Simulation summary

compound	symmetry	theory	remark	result
Nb6NiAl2	P-62m	r2SCAN meta-GGA	-	average interband dielectric loss factor ε″ over the 800–2500 nm band 44
Cs3Ho2ScTe6	C2/m, No. 12	HSE06 hybrid DFT	4f levels left out	theoretical direct gap E_g^dir 2.43 eV; theoretical E_gap with SO coupling 1.46 eV; theoretical smallest direct gap including spin–orbit coupling (SOC) 2.14 eV
Hf2Al3Si2	C2/m, No. 12	r2SCAN meta-GGA	-	bulk elastic modulus 131 GPa
MoMnRh2	I4/mmm, No. 139	r2SCAN meta-GGA	-	ħω_p (intraband, unscreened) 4.62 eV; lowest bare plasma energy over all polarisations 3.89 eV; ħω of the lowest plasmon 9.64 eV; solar absorptance α_s (opaque) 35 %; T_lum (film thickness 10 nm) 10 %; hyperbolic bandwidth 0.00 eV